DFT results

gamma-Nb4N3 in I4/mmm (at 300 K) was studied in r²SCAN (remark: metallic, and in good metals electrons carry most of the heat; the lattice part leaves out scattering by electrons, so may be too high), where its carrier thermal conductivity at room temperature according to the Wiedemann–Franz law equals 20 W m⁻¹ K⁻¹, its phonon thermal conductivity equals 32 W m⁻¹ K⁻¹, its κ$_{lat}$ without phonon-isotope scattering equals 33 W m⁻¹ K⁻¹, its lattice thermal conductivity κ$_{L}$ for 100 nm grains equals 22 W m⁻¹ K⁻¹, its thermal diffusivity due to phonons equals 12 mm²/s, its heat capacity at constant volume (C$_{v}$) equals 2.76 MJ/(m³ K) and its specific-heat-weighted anharmonic phonon linewidth in percent of frequency equals 0.26.
Zr5Si4 in P41212 (at 300 K) was studied in r²SCAN (remark: metallic, and in good metals electrons carry most of the heat; the lattice part leaves out scattering by electrons, so may be too high), where its carrier thermal conductivity at room temperature according to the Wiedemann–Franz law equals 8.9 W m⁻¹ K⁻¹, its phononic part of the thermal conductivity for heat flow along the crystallographic a axis equals 8.2 W m⁻¹ K⁻¹, its lattice thermal conductivity along the b axis equals 8.2 W m⁻¹ K⁻¹ and its lattice thermal conductivity along [001] equals 6.1 W m⁻¹ K⁻¹.
Within r²SCAN, RuN2 in Pnnm (at 300 K) (remark: metallic, and in good metals electrons carry most of the heat; the lattice part leaves out scattering by electrons, so may be too high) is found to have a carrier thermal conductivity at room temperature according to the Wiedemann–Franz law of 23 W m⁻¹ K⁻¹, a phonon thermal conductivity of 30 W m⁻¹ K⁻¹, a κ$_{lat}$ without phonon-isotope scattering of 33 W m⁻¹ K⁻¹, a lattice thermal conductivity κ$_{L}$ for 100 nm grains of 18 W m⁻¹ K⁻¹, a thermal diffusivity due to phonons of 9.8 mm²/s, a heat capacity at constant volume (C$_{v}$) of 3.07 MJ/(m³ K) and a specific-heat-weighted anharmonic phonon linewidth in percent of frequency of 1.3.
Within r²SCAN, MnPt in P4/mmm (at 300 K) (remark: metallic, and in good metals electrons carry most of the heat; the lattice part leaves out scattering by electrons, so may be too high) is found to have a κ$_{e}$ at room temperature (Wiedemann–Franz, PBEsol) of 67 W m⁻¹ K⁻¹, a phonon thermal conductivity of 11 W m⁻¹ K⁻¹, a κ$_{lat}$ without phonon-isotope scattering of 11 W m⁻¹ K⁻¹, a lattice thermal conductivity κ$_{L}$ for 100 nm grains of 7.4 W m⁻¹ K⁻¹, a thermal diffusivity due to phonons of 4.2 mm²/s, a heat capacity at constant volume (C$_{v}$) of 2.68 MJ/(m³ K) and a specific-heat-weighted anharmonic phonon linewidth in percent of frequency of 0.95.
rhombohedral zirconium oxide Zr$_{3}$O in R32, no. 155 (at 300 K) was studied in r²SCAN (remark: metallic, and in good metals electrons carry most of the heat; the lattice part leaves out scattering by electrons, so may be too high), where its carrier thermal conductivity at room temperature according to the Wiedemann–Franz law equals 7.2 W m⁻¹ K⁻¹, its phonon thermal conductivity equals 11 W m⁻¹ K⁻¹, its κ$_{lat}$ without phonon-isotope scattering equals 12 W m⁻¹ K⁻¹, its lattice thermal conductivity κ$_{L}$ for 100 nm grains equals 6.9 W m⁻¹ K⁻¹, its thermal diffusivity due to phonons equals 5.4 mm²/s, its heat capacity at constant volume (C$_{v}$) equals 2.05 MJ/(m³ K) and its specific-heat-weighted anharmonic phonon linewidth in percent of frequency equals 0.48.
Within r²SCAN, MnSn2 in I4/mcm (at 300 K) (remark: metallic, and in good metals electrons carry most of the heat; the lattice part leaves out scattering by electrons, so may be too high) is found to have a κ$_{e}$ at room temperature (Wiedemann–Franz, PBEsol) of 13 W m⁻¹ K⁻¹, a phononic part of the thermal conductivity for heat flow along the crystallographic a axis of 2.2 W m⁻¹ K⁻¹, a lattice thermal conductivity along the b axis of 2.2 W m⁻¹ K⁻¹ and a lattice thermal conductivity along [001] of 2.7 W m⁻¹ K⁻¹.
B2 MnNi in Pm$\bar{3}$m, no. 221 (at 300 K) was studied in r²SCAN (remark: metallic, and in good metals electrons carry most of the heat; the lattice part leaves out scattering by electrons, so may be too high), where its κ$_{e}$ at room temperature (Wiedemann–Franz, PBEsol) equals 230 W m⁻¹ K⁻¹, its phonon thermal conductivity equals 38 W m⁻¹ K⁻¹, its κ$_{lat}$ without phonon-isotope scattering equals 44 W m⁻¹ K⁻¹, its lattice thermal conductivity κ$_{L}$ for 100 nm grains equals 27 W m⁻¹ K⁻¹, its thermal diffusivity due to phonons equals 13 mm²/s, its heat capacity at constant volume (C$_{v}$) equals 3.05 MJ/(m³ K) and its specific-heat-weighted anharmonic phonon linewidth in percent of frequency equals 0.34.
fluorite-type platinum dialuminide in Fm$\bar{3}$m, no. 225 (at 300 K) was studied in r²SCAN (remark: metallic, and in good metals electrons carry most of the heat; the lattice part leaves out scattering by electrons, so may be too high), where its carrier thermal conductivity at room temperature according to the Wiedemann–Franz law equals 110 W m⁻¹ K⁻¹, its phonon thermal conductivity equals 23 W m⁻¹ K⁻¹, its κ$_{lat}$ without phonon-isotope scattering equals 23 W m⁻¹ K⁻¹, its lattice thermal conductivity κ$_{L}$ for 100 nm grains equals 13 W m⁻¹ K⁻¹, its thermal diffusivity due to phonons equals 10 mm²/s, its heat capacity at constant volume (C$_{v}$) equals 2.19 MJ/(m³ K) and its specific-heat-weighted anharmonic phonon linewidth in percent of frequency equals 0.65.
tetragonal diplatinum silicide (at 300 K) was studied in r²SCAN (remark: metallic, and in good metals electrons carry most of the heat; the lattice part leaves out scattering by electrons, so may be too high), where its carrier thermal conductivity at room temperature according to the Wiedemann–Franz law equals 170 W m⁻¹ K⁻¹, its phononic part of the thermal conductivity for heat flow along the crystallographic a axis equals 23 W m⁻¹ K⁻¹, its lattice thermal conductivity along the b axis equals 23 W m⁻¹ K⁻¹ and its lattice thermal conductivity along [001] equals 8.4 W m⁻¹ K⁻¹.
orthorhombic vanadium boride V$_{3}$B$_{4}$ in Immm, no. 71 (at 300 K) was studied in r²SCAN (remark: metallic, and in good metals electrons carry most of the heat; the lattice part leaves out scattering by electrons, so may be too high), where its carrier thermal conductivity at room temperature according to the Wiedemann–Franz law equals 72 W m⁻¹ K⁻¹, its phononic part of the thermal conductivity for heat flow along the crystallographic a axis equals 130 W m⁻¹ K⁻¹, its lattice thermal conductivity along the b axis equals 110 W m⁻¹ K⁻¹ and its lattice thermal conductivity along [001] equals 83 W m⁻¹ K⁻¹.
Within r²SCAN, r-TiAl$_{2}$ (at 300 K) (remark: metallic, and in good metals electrons carry most of the heat; the lattice part leaves out scattering by electrons, so may be too high) is found to have a carrier thermal conductivity at room temperature according to the Wiedemann–Franz law of 43 W m⁻¹ K⁻¹, a phononic part of the thermal conductivity for heat flow along the crystallographic a axis of 24 W m⁻¹ K⁻¹, a lattice thermal conductivity along the b axis of 24 W m⁻¹ K⁻¹ and a lattice thermal conductivity along [001] of 16 W m⁻¹ K⁻¹.
MoPt2-type VNi$_{2}$ (at 300 K) was studied in r²SCAN (remark: metallic, and in good metals electrons carry most of the heat; the lattice part leaves out scattering by electrons, so may be too high), where its carrier thermal conductivity at room temperature according to the Wiedemann–Franz law equals 51 W m⁻¹ K⁻¹, its phonon thermal conductivity equals 31 W m⁻¹ K⁻¹, its κ$_{lat}$ without phonon-isotope scattering equals 34 W m⁻¹ K⁻¹, its lattice thermal conductivity κ$_{L}$ for 100 nm grains equals 24 W m⁻¹ K⁻¹, its thermal diffusivity due to phonons equals 9.0 mm²/s, its heat capacity at constant volume (C$_{v}$) equals 3.41 MJ/(m³ K) and its specific-heat-weighted anharmonic phonon linewidth in percent of frequency equals 0.49.
Experimentally, Ta5Si3 (I4/mcm) has a thermal conductivity of 9.96 W/(m K) (293 K). Within r²SCAN, α-pentatantalum trisilicide in I4/mcm, no. 140 (at 300 K) (remark: metallic, and in good metals electrons carry most of the heat; the lattice part leaves out scattering by electrons, so may be too high) is found to have a carrier thermal conductivity at room temperature according to the Wiedemann–Franz law of 9.9 W m⁻¹ K⁻¹, a phonon thermal conductivity of 12 W m⁻¹ K⁻¹, a κ$_{lat}$ without phonon-isotope scattering of 12 W m⁻¹ K⁻¹, a lattice thermal conductivity κ$_{L}$ for 100 nm grains of 6.4 W m⁻¹ K⁻¹, a thermal diffusivity due to phonons of 5.1 mm²/s, a heat capacity at constant volume (C$_{v}$) of 2.36 MJ/(m³ K) and a specific-heat-weighted anharmonic phonon linewidth in percent of frequency of 0.70.
mitrofanovite Pt$_{3}$Te$_{4}$ (at 300 K) was studied in r2SCAN+rVV10 (remark: metallic, and in good metals electrons carry most of the heat; the lattice part leaves out scattering by electrons, so may be too high), where its r²SCAN Wiedemann-Franz electronic thermal conductivity κ$_{el}$ at room temperature equals 39 W m⁻¹ K⁻¹, its phononic part of the thermal conductivity for heat flow along the crystallographic a axis equals 14 W m⁻¹ K⁻¹, its lattice thermal conductivity along the b axis equals 14 W m⁻¹ K⁻¹ and its lattice thermal conductivity along [001] equals 1.8 W m⁻¹ K⁻¹.
monoclinic nickel germanide Ni$_{5}$Ge$_{3}$ in C2/c, no. 15 (at 300 K) was studied in r²SCAN (remark: metallic, and in good metals electrons carry most of the heat; the lattice part leaves out scattering by electrons, so may be too high), where its κ$_{e}$ at room temperature (Wiedemann–Franz, PBEsol) equals 21 W m⁻¹ K⁻¹, its intragranular κ$_{lat}$ along the a axis (grain size 100 nm) equals 1.3 W m⁻¹ K⁻¹, its κ$_{L}$ along b in a single 100 nm grain equals 1.4 W m⁻¹ K⁻¹ and its lattice thermal conductivity κ$_{L}$ of an individual 100 nm crystallite along the c axis equals 1.2 W m⁻¹ K⁻¹.
D019 Ti3In in P63/mmc (at 300 K) was studied in r²SCAN (remark: metallic, and in good metals electrons carry most of the heat; the lattice part leaves out scattering by electrons, so may be too high), where its carrier thermal conductivity at room temperature according to the Wiedemann–Franz law equals 10 W m⁻¹ K⁻¹, its phononic part of the thermal conductivity for heat flow along the crystallographic a axis equals 7.6 W m⁻¹ K⁻¹, its lattice thermal conductivity along the b axis equals 7.6 W m⁻¹ K⁻¹ and its lattice thermal conductivity along [001] equals 12 W m⁻¹ K⁻¹.